Co substituting for Cr in WCrSi4 (C2/m) (1 in 6) was studied in DFT-LDA (remark: doubtful: it includes the strain energy of another functional's geometry), where its substitutional energy equals 1.0 eV.

Within SevenNet-l3i5+D3(BJ) (machine-learned potential), S-site Br (site 2 of 2) in AlPS₄ (aluminium thiophosphate) (P222) (1/16 substitution) is found to have a substitutional energy of 0.2 eV.

A substitutional Au dopant in Ni (nickel) (1/27 substitution) was studied in PET-OMat-S (machine-learned potential), where its substitutional energy equals 0.6 eV.

As substituting for Te (site 2 of 2) in SnSb2Se2Te2 (R3m) (1 in 8) was studied in rev-vdW-DF2, where its substitutional energy equals 0.4 eV.